LDA on r2SCAN+rVV10 geometries run on 6-cation-layer free-standing (10-10) slab of hexagonal wurtzite ZnO (P63mc), 2×1 cell, bare faces, 1 gallium in place of zinc and 1 nitrogen in place of oxygen per 34 Å² cell, dopants in the first cation layer from the surface (remark: the same calculation in r2SCAN+rVV10 missed its lab check) finished: Ga segregation energy from the middle of the slab, negative values favourable = -0.747 eV per Ga
PBEsol on HSE06 geometries run on m-ZrO2, complex of a Ga atom occupying a Zr lattice site and a Sc atom occupying a Zr lattice site, charge -1, spin 1/2, about C1 symmetry, nucleus: Zr with 7 O at 2.05 to 2.29 Å, 4.75 Å from the atom with the most spin (remark: this charge is never the stable one; the isotropic part lacks core polarization) finished: ⁹¹Zr anisotropic hyperfine coupling constant b (A∥ = a + 2b) = -0.74 MHz
r2SCAN+rVV10//rev-vdW-DF2 run on AlH(CH3)2* dissociation to Al(CH3)2* + H* on the (100) face of Al-terminated RuAl carrying 1.9 PF3 per nm², slab cell with a surface area of 1.07 nm² (remark: this method puts whole depositions too far uphill; it may split as it lands) finished: ΔE_rxn (species adsorbed separately) = 0.34 eV
PBEsol ΔSCF on HSE06 geometries run on GeO2 on Ge(001), Ge atom (bonded to 4 O at 1.74 to 1.76 Å; 5.4 Å into the amorphous GeO2 from the interface) in a stack (remark: atoms' shifts narrowly missed their lab check; one small model of the interface; a final state kept from drawing electrons into an empty level; includes this model's interface dipole) finished: germanium 2p binding energy minus its average over the interior of the Ge layer = 2.12 eV, initial-state ΔBE(Ge 2p) vs. mean line in the Ge interior = 0.14 eV, Ge 2p binding-energy shift due to final-state effects (reference: average line inside the germanium) = 1.98 eV